Simulation summary

When the reaction Al* + 3 F* + 2 Zn(C2H5)2(g) → Al vacancy + AlF(C2H5)2(g) + 2 ZnF(C2H5)(g) at a top Al atom (originally bonded to 2 O and 2 F) on a-Al2O3 with an areal fluorine density of 7.2×10¹⁴ cm⁻² (1.11 nm² cell) is calculated with rev-vdW-DF2//r2SCAN+rVV10 (remark: r2SCAN+rVV10 missed its lab check on which materials etch; one patch of a glass that a learned potential made; the surface is metastable, as it has a lower form), the ΔE_rxn per atom removed (overall reaction) is 4.04 eV.